Computed values

Calculations on KLaTc2O6 in Cmmm, No. 65 with HSE06 yield a calculated band gap of 2.8 eV.

With HSE06, we obtain for CdFe2Te4 in P2_1, No. 4 a calculated band gap of 1.4 eV.

Calculations on Ca3RhBi3 in P21/m with r²SCAN+rVV10 yield a calculated band gap of 0.0 eV.

With HSE06, we obtain for Cs2Na2Tc2O3(PO4)2 in P6_3/m, No. 176 a calculated band gap of 3.5 eV.

Experiment gives AgInS2 (phase not stated) a band gap of 1.9 eV. Calculations on AgInS2 in Fd-3m with GW (G₀W₀@r²SCAN) yield a calculated band gap of 0.6 eV.

Calculations on LiHgGa3Sb4 in P-43m with r²SCAN+rVV10 yield a calculated band gap of 0.0 eV.

Calculations on Zn3Bi in P3, No. 143 with r²SCAN+rVV10 yield a calculated band gap of 0.0 eV.

Calculations on Cs2Fe2HfO3(PO4)2 in R3, No. 146 with HSE06 yield a calculated band gap of 1.9 eV.